Computed values

S2 Si1 [P3221]; HSE06; computed E_gap 3.6 eV